Calculated properties

Formula; Symmetry; System; Method; Remark; Result
Mg3Hf2TiIr3Al3; Imm2; -; HSE06 hybrid DFT; -; calculated lowest direct band-gap energy E_dir 1.795 eV
CdSnSSe; P-6m2; -; HSE06 hybrid DFT; -; calculated band gap E_g 0.38 eV
InGa₅As₆; #157; +3% uniaxial strain along [11-20]; DFT (PBEsol); -; V/N 23.9 Å³ per atom
InAlO₃; #36; -; HSE06+D3(BJ); -; "calculated lowest direct band-gap energy E_dir 4.253 eV; Hill shear modulus 48.28 GPa; Young's modulus E in the Hill approximation 120.7 GPa; isotropic Poisson ratio (VRH) 0.249"
Mg2Cd4S5Se; Pmm2; -; DFT (PBEsol); without LO-TO splitting; highest optical phonon frequency at Γ 310 cm⁻¹
Sr3CaS2O2; Cmmm; -; DSH; -; calculated band gap E_g 4.59 eV
Pt₂Pd₃; #139; +1.5% biaxial strain in the (110) plane; DFT (PBEsol); -; V/N 14.8 Å³ per atom
Cd₅HgSe₆; #157; -; SOGGA11-X; -; calculated band gap E_g 2.93 eV